Computed values

When tetragonal TbCoC (space group P42/mmc) is calculated with PBEsol+DMFT, the largest lasting moment of a d shell in the paramagnet is 0.584 μB and the largest instantaneous moment of a d shell is 1.521 μB.
We ran SCAN+rVV10 on tetragonal Co2AlSi (1 1 0) (space group P4/mmm) (7.6-Å-thick slab) and found that its density of states within about 0.2 eV of the Fermi level is 0.838 states/eV per atom.
When a Ge atom occupying a Si lattice site (Ge_{Si}) (6-fold site) in trigonal Ti2MoC2Si (space group P3m1) (sublattice concentration 1/8) is calculated with r²SCAN (remark: doubtful: the cells may differ in a second way, such as a distortion that only some of them made, so their differences needn't come from the stated change), the substitution energy is 0.06 eV.
We ran HSE on trigonal Nb3V8Al (space group P3m1) and found that its density of states within about 0.4 eV of the Fermi level is 0.801 states/eV per atom.